{"compound": "Mo₂S₃Te", "system": "substitutional vanadium impurity at the molybdenum site (next to 4 S and 2 Te) in a sheet, 1 of 12 replaced", "method": "HISS", "net spin moment of the cell [μB]": 1, "largest spin moment on one atom [μB]": 1.410}